tetragonal Cs2 F4 V1(001) (space group No. 139), d_slab = 7.3 Å / HSE06 (remark: not the ground state) / electron affinity (EA): 0.4 eV
SiTe2, neutral Si vacancy in a sheet, 24-atom cell / PBEsol (remark: doubtful: it relaxed to a cell whose proportions differ from the given one's by over 8%) / electron affinity (EA): 3.8 eV
monoclinic Al1 Cl6 Co1 (space group No. 5), atomically thin sheet, 1 layer thick / HSE06 / electron affinity (EA): 4.9 eV
BaSnNb2O8 (space group C2/m), (100) surface, 9.0 Å film / r2SCAN+rVV10 / electron affinity (EA): 4.3 eV
cubic F6 Ge1 Sr1(110) (space group No. 225), d_slab = 14.9 Å / r2SCAN-L / electron affinity (EA): 2.7 eV
GaAl3As3Sb (space group P3m1), (11-20) surface, 10.2 Å film / PBEsol / electron affinity (EA): 4.0 eV
tetragonal Ag1 O3 Ta1(100) (space group No. 127), d_slab = 5.5 Å / r2SCAN+rVV10 / electron affinity (EA): 3.5 eV
monoclinic Ag2 Hg1 S3 Sn1 Te1(010) (space group No. 8), d_slab = 12.3 Å / r2SCAN / electron affinity (EA): 5.0 eV
cubic Cl6 Rb2 Re1(111) (space group No. 225), d_slab = 5.7 Å / PBEsol (remark: not the ground state) / electron affinity (EA): 4.2 eV
orthorhombic Cl2 H2 Mg1 O1(100) (space group No. 62), d_slab = 4.4 Å / N12-SX / electron affinity (EA): 2.0 eV
orthorhombic ordered MgS₀.₅Se₀.₅(100) (space group No. 59), d_slab = 5.6 Å / PBEsol / electron affinity (EA): 4.2 eV
CdO (space group P63/m), (10-10) surface, 19.7 Å film / HSE06 / electron affinity (EA): 4.3 eV
rhombohedral Ba1 F6 Pb1(112̄0) (space group No. 148), d_slab = 7.4 Å / r2SCAN / electron affinity (EA): 5.7 eV
trigonal Ag2 Sr1 Te2(112̄0) (space group No. 164), d_slab = 11.6 Å / r2SCAN+rVV10 / electron affinity (EA): 3.0 eV
Ge1 Te1, atomically thin sheet / HSE06 / electron affinity (EA): 3.3 eV
InGa2AsSb2 (space group Imm2), (100) surface, 8.6 Å film / TASK / electron affinity (EA): 3.4 eV